DFT results

| crystal | space group | system | theory | remark | result |
|---|---|---|---|---|---|
| CsCaCl$_3$ (cesium calcium chloride) | Cmmm | Ca-site Lu, under -1.5% of biaxial strain in the (110) plane (on the ordered crystal's own axes), 1 in 6 | GGA-PBE | doubtful: the moment doesn't fit the electron count, so bands are partly filled on this k-mesh | calculated widest gap near the Fermi level 5.254 eV; calculated gap between filled and empty levels 0.000 eV |
| Mg2STe | P-6m2 | - | GGA-PBE | doubtful | static dielectric constant 19.6 |